Q: What does r2SCAN give for P substituting for Si at the coincidence interface of tetragonal WSi2(110) with N-terminated TiN(111) (one solute atom per 0.71 nm², matched at 4:9 surface cells, rotated by 0.2°, TiN strained by 1.2% and 0.4%) (remark: not checked against measurements; an idealized interface, with no sites tried inside the TiN; the fracture surfaces are metastable)?
A: The E_seg,FS (substitutional site in bulk WSi₂, solute on the WSi₂ fracture surface, negative if favourable) is -1.84 eV.

Q: What does r2SCAN give for substitutional S on Si sites at the (114)[1-10] symmetric tilt grain boundary of C11b-WSi₂ (solute concentration at the boundary of 1 atom/0.82 nm²) (remark: not checked against measurements)?
A: The free-surface segregation energy ΔE_seg^FS in WSi₂, relative to the solute on a substitutional bulk site, for the most stable site on either fracture surface (negative = segregation favored) is -3.25 eV.

Task: estimate the r2SCAN result for Mn substituting for Si at the coincidence interface of tetragonal WSi2(110) with Si-terminated 3C-SiC(111) (one solute atom per 0.71 nm², matched at 4:9 surface cells, rotated by 0.2°, SiC strained by -1.7% and -2.5%) (remark: not checked against measurements; an idealized interface, with no sites tried inside the SiC; may not be fully relaxed; includes a transfer of charge that parted faces wouldn't have).
Answer: segregation energy at the SiC fracture surface relative to substitutional solute in bulk WSi₂ (negative if favourable) 0.00 eV